Calculated properties

Calculations on orthorhombic Ba2PdGe3 (Fmmm, no. 69) with r²SCAN yield a net magnetic moment μ of 0.00 μB/atom.

Calculations on triclinic Ta2As4O11 (P-1, no. 2) with r²SCAN yield a net magnetic moment μ of 0.00 μB/atom.

Calculations on tetragonal NbRh8 (I4/mmm, no. 139) with r2SCAN+rVV10, with independent particles yield a thin-film extinction coefficient (k) at λ = 365 nm of 4.64 and a n_film(365 nm) of 2.00.

Calculations on L12 ScIr3 (110) with r²SCAN yield an electron work function of 4.42 eV.

With r²SCAN, we obtain for orthorhombic Hf2Ag2Au (Cmcm, no. 63) (remark: the magnetic order is undecided) a maximum local moment m_max of 0.39 Bohr magnetons, a magnetic polarization J of 0.17 T, a magnitude of the spin polarization at the Fermi level of 41 % and an energy gain of the FM state over the most stable alternative spin configuration of 4 meV per magnetic atom.

Calculations on rhombohedral CsMnH3 (10-14) (R-3m, no. 166) with r²SCAN yield an IP of 2.57 eV.

With r2SCAN+U, we obtain for monoclinic Mg2MnNb2O8 (C2/c, no. 15) a net magnetic moment μ of 0.00 μB/atom.

With r2SCAN+rVV10, we obtain for hexagonal SrPd5 (11-21) (P6/mmm, no. 191) an electron work function of 4.28 eV.

Calculations on monoclinic Sr2Ru3O8 (C2/m, no. 12) with HSE06 yield a calculated minimum direct band gap of 1.94 eV.

Calculations on hexagonal InGaS3 (11-22) (P61, no. 169) with r2SCAN+rVV10 (remark: perhaps lowered by a distortion) yield a surface formation energy of 0.61 J/m^2.

Calculations on cubic LiCu2Si (Fm-3m, no. 225) with G₀W₀@r2SCAN yield a τe at 2 eV (G₀W₀) of 22.9 fs, a λ_IMFP of electrons at an energy of 2 eV (G0W0) of 18.3 nm, a λ_IMFP of electrons at an energy of 5 eV (G0W0) of 3.8 nm, a G0W0 hole lifetime at 2 eV of 10.3 fs and a hot-hole inelastic mean free path λh at 2 eV from one-shot GW of 5.3 nm.

With r²SCAN, we obtain for monoclinic Sr4In2O7 (P21/c, no. 14) a ΔEf of -2.48 eV atom⁻¹.